HSE06 ΔSCF on r2SCAN+rVV10 geometries gives a Ti atom (in C12H30N3Ti; bonded to 3 N, and to O of the surface) of the adsorbed product of the step O-H* + Ti(NEt2)4 → O-Ti(NEt2)3* + HNEt2 on hydroxylated (001) surface of anatase TiO₂ with 4.7 terminal OH groups per nm² (surface coverage 0.78 nm⁻²) (remark: not checked against measurements; the real surface's full reconstruction is left out; the product may have lower forms; less sure for a transition metal in a compound) a core-level Ti 2p3/2 binding-energy shift (relative to Ti bonded to 4 N in gaseous Ti(NEt2)4) of 0.38 eV. r2SCAN ΔSCF on r2SCAN+rVV10 geometries predicts that a surface Ti atom (bonded to 7 Si, and to N of the adsorbate; 0.2 Å above the adsorbate-free surface's top heavy atom) beside reacted HfCp(NMe2)3 (split into C6H18HfN3 (on Si and Ti) and C5H5 (on Ti)) on bare C54-TiSi2(001) (coverage 0.64 per nm²) (remark: its lab check passed, but had no case like this; the thin slab distorts; the surface is metastable, as it has a lower form; other products may be lower) has a core-level Ti 2p3/2 binding-energy shift (relative to the substrate's own line) of 0.71 eV, an initial-state part of the Ti 2p3/2 shift (relative to the substrate's own line) of 1.03 eV and a final-state (screening) part of the Ti 2p3/2 shift (relative to the substrate's own line) of -0.32 eV.